Crystal & Space group & Theory & Formation energy from the elements [eV per atom] \\
\hline
Zn$_9$Mn$_9$N$_{17}$ & P3m1 & DFT-r2SCAN & -0.27 \\
Sr$_3$Ca$_2$As$_3$ & P6$_3$/mcm & r2SCAN+rVV10 & -1.28 \\
NiCuAs$_2$ & P$\bar{3}$m1 & DFT-r2SCAN & -0.15 \\
BeTe (beryllium telluride) & P4$_2$/mnm & r2SCAN+rVV10 & -0.38 \\